First-principles data

We ran DFT (PBE) on Y2ScNbO7 (Cm) (-1.2% biaxial strain in the (010) plane) and found that its longest distance from O to its first shell of neighbours is 2.325 Å and its strain normal to the (010) plane is 1.573 %.
We ran PBE+U on SrCr2BiO6 (R3) and found that its theoretical gap between filled and empty bands at the mesh's k-points, which can be wider than the band gap (0 if under 0.1 eV) is 0.00 eV.
When Hg3Zn5S8 (P3m1) (+1% biaxial strain in the (0001) plane) is calculated with HSE06@PBE, the theoretical band gap is 1.44 eV.
We ran EAM (force field) on hcp Ag (P63/mmc) (+2.4% biaxial strain in the (10-10) plane, other dimensions held) and found that its energy relative to the unstrained cell is 12.83 meV/atom and its mean in-plane stress, positive in tension is 4.767 GPa.
When Al2O3 (aluminum(III) oxide) (R-3) is calculated with DFT (PBE), the energy relative to the Pna21 structure is 48.61 meV/atom.
When GeSi2O6 (C222) (-0.5% biaxial strain in the (001) plane) is calculated with DFT (PBE), the energy relative to the unstrained cell is 0.353 meV/atom and the mean in-plane stress, positive in tension is -0.582 GPa.
We ran PBE+D3(BJ) on AgCuS (copper silver sulfide) (Cmcm) and found that its shear modulus (Hill average) is 17.40 GPa, its Young's modulus (Hill average) is 46.98 GPa, its Poisson's ratio (Hill average) is 0.350, its longitudinal speed of sound in a polycrystal is 3.417 km/s and its transverse speed of sound in a polycrystal is 1.642 km/s.
When Co2NiCu (Imm2) (+2.4% shear strain between [100] and [010]) is calculated with DFT (PBEsol), the mean distance to the nearest neighbour is 2.438 Å, the shortest distance from Co to its first shell of neighbours is 2.434 Å and the longest distance from Co to its first shell of neighbours is 2.517 Å.